Within r2SCAN on r2SCAN+rVV10 geometries, a freestanding HfO2 membrane with (-101) faces and 4 cation layers, derived from the monoclinic P21/c polymorph (nothing adsorbed on either face) (remark: not checked against measurements; the film left that phase as it relaxed, and what it became depends on the search) is found to have a slab energy in excess of the bulk crystal divided by the total area of both surfaces of 1.542 J/m^2, a ΔE vs. bulk monoclinic (P21/c) of 834.7 meV per cation and an absolute value of the vacuum-level discontinuity across the film of 0.00 eV.
Within r2SCAN on r2SCAN+rVV10 geometries, a (111) slab in vacuum with 5 cation layers cleaved from bulk cubic ZrO2 (space group P-43m) (45 Å² surface cell, 2 O swapped for NH on each of the top and bottom faces) (remark: not checked against measurements; the film left that phase as it relaxed, and what it became depends on the search) is found to have an area-normalized excess energy ΔE/2A (average of both faces, relative to the crystal and free NH3 and H2O at 0 K) of 1.861 J/m^2 and an energy above the monoclinic bulk (space group P21/c), with NH3 and H2O referenced to the free molecules at 0 K of 636.3 meV per cation.
a free-standing (112) film of 8 cation layers cut from tetragonal (P42/nmc) Hf0.5Zr0.5O2 (indexed on a 3.6 × 3.6 × 5.2 Å cell, Hf and Zr in alternate planes, with 3 × (O replaced by 2 F) on each face per 37 Å² cell) was studied in r2SCAN on r2SCAN+rVV10 geometries (remark: not checked against measurements; the film left that phase as it relaxed, and what it became depends on the search), where its area-normalized excess energy ΔE/2A (average of both faces, relative to the crystal and free HF and H2O at 0 K) equals -1.338 J/m^2, its energy above the monoclinic bulk (space group P21/c), with HF and H2O referenced to the free molecules at 0 K equals -268.6 meV per cation and its absolute value of the vacuum-level discontinuity across the film equals 0.01 eV.